Simulation summary

Compound  Space group  Case  measured  Method  Result
LaYSbTe  R3m  Pb substituting for Sb, 1 in 7  -  MACE-MPA-0 (machine-learned potential)  substitution energy E_sub 1.2 eV
h-boron nitride  P6₃/mmc  2D sheet, 3-layer slab  BN (hexagonal, P63/mmc): band gap 5.9 eV (monolayer, 298 K, approximate value)  rMGGAC  computed band-gap energy 5.4 eV